Simulation summary

CdClI in P3m1 | r2SCAN+rVV10 | mean atomic volume 30.2 Å³ per atom
CaSbAsO₆ in #149 | OFR2 | mean atomic volume 12.5 Å³ per atom